We ran DD-r2SCANH on Zn$_{7}$MgO$_{8}$ (P3m1, #156) (under biaxial strain of +3% in the (0001) plane) and found that its calculated electronic band gap is 3.77 eV.
We ran MACE-MPA-0 (machine-learned potential) on CuAgSr$_{2}$ (R3m, #160) and found that its bulk modulus B is 19 GPa.